First-principles data

Task: estimate the r2SCAN+rVV10 result for monoclinic P21/c Hf0.5Zr0.5O2 with 3.12% cation-site Ba doping and 1.56% of O sites vacant for charge compensation (film constrained in plane to the (111) net of the polar phase, biaxially strained by +3%, own lowest-energy orientation, alloy modeled by one Zr16Hf15BaO63 SQS).
Answer: average length of bonds to Ba 2.581 Å

Task: estimate the r2SCAN+rVV10 result for Ba4Hf3O10 in the Ruddlesden-Popper structure (I4/mmm phase, (001) film, biaxial strain of +2%) (remark: not checked against measurements; functionals give different space groups).
Answer: mean Ba–X distance (X = bonded atom) 2.919 Å, d_min of Ba bonds 2.613 Å, effective coordination number of Ba 10.2, max. Ba displacement from ideal site 0.04 Å, mean Hf–X distance (X = bonded atom) 2.103 Å and d_min of Hf bonds 2.055 Å